HISS run on Sr4Se2BrCl3 (Cm) finished: calculated band gap = 4.86 eV
r2SCAN run on L12 Ni3Pd finished: calculated band gap = 0.00 eV
PBEsol run on rhombohedral MgBeZn2Te4 (#160) finished: calculated band gap = 1.63 eV
PBEsol+DMFT run on monoclinic Nb3WB4 (#8) finished: calculated band gap = 0.00 eV
r2SCAN run on tetragonal BeZnS2 (#115) finished: calculated band gap = 3.53 eV
PBEsol run on monoclinic Cu2SiTe3 (#8) finished: calculated band gap = 0.00 eV
HSE06 run on cubic MgY2In (#225), on the lattice of MgSc2In finished: calculated band gap = 0.00 eV
SG4 run on ZnHgSnGeP4 (I-4) finished: calculated band gap = 0.61 eV
HSE06 run on orthorhombic LaLuAg2Cu2Zn6 (#44), +1.6% biaxial strain in the (010) plane, other dimensions held finished: calculated band gap = 0.00 eV
GW (G₀W₀@r²SCAN) run on weberite-type La3TaO7, -1% uniaxial strain along [100] finished: calculated band gap = 5.38 eV; vs experimental value: unstrained La3TaO7 (orthorhombic weberite, Cmcm): band gap = 4.6 eV
HSE06 run on orthorhombic BaSrCdAs2 (#36), -3% biaxial strain in the (001) plane finished: calculated band gap = 1.17 eV
HSE06 run on cubic Gd6Ga2CO (#225) finished: calculated band gap = 0.00 eV
HSEsol run on tetragonal ordered InP0.4Sb0.6 (#119) finished: calculated band gap = 0.38 eV
WC run on trigonal Li2SrO2 (#164) finished: calculated band gap = 4.22 eV
SOGGA run on tetragonal MnCoS2 (#115) finished: calculated band gap = 0.00 eV
v2-sregTM run on AlB2-type VB2 (#191) finished: calculated band gap = 0.00 eV; vs experimental value: band gap = 0 eV (a metal, no gap)
r²SCAN+rVV10 run on hexagonal Cr3N (#182), -3% biaxial strain in the (0001) plane finished: calculated band gap = 0.00 eV
HSEsol+SOC run on tetragonal SrAgO2 (#123) finished: calculated band gap = 0.00 eV
evGW0@r²SCAN run on orthorhombic AgInSTe (#24) finished: calculated band gap = 1.00 eV
TM run on monoclinic NaIn2GaI4 (#10) finished: calculated band gap = 1.07 eV
HSE06 run on MgHfN2 (R-3m) finished: calculated band gap = 2.24 eV
HSE06 run on monoclinic K2ThSnSe2S2 (#10) finished: calculated band gap = 1.86 eV
r2SCAN run on rhombohedral Cu2Te2Se (#166) finished: calculated band gap = 0.00 eV
HSE06 run on rhombohedral RbSnP (#160) finished: calculated band gap = 1.26 eV
HSE06 run on tetragonal NiGe (#129) finished: calculated band gap = 0.00 eV
GW (G₀W₀@r²SCAN) run on trigonal Ga3Al2BN6 (#156) finished: calculated band gap = 4.19 eV
HISS run on orthorhombic PtAgCuAl3 (#25) finished: calculated band gap = 0.00 eV
r2SCAN run on monoclinic Cu2Al2S3Te (#5), +2.25% biaxial strain in the (100) plane finished: calculated band gap = 1.51 eV
optB88-vdW run on Mo2IrRh (P4/mmm), +2.4% biaxial strain in the (001) plane, other dimensions held finished: calculated band gap = 0.00 eV
HSE06 run on cubic MgInGa4S8 (#216), -3% uniaxial strain along [111], other dimensions held finished: calculated band gap = 0.00 eV
evGW@r²SCAN run on rhombohedral Ti2Pt2GeSi (#160) finished: calculated band gap = 1.51 eV
PBEsol+DMFT run on rhombohedral Ti2N (#166) finished: calculated band gap = 0.00 eV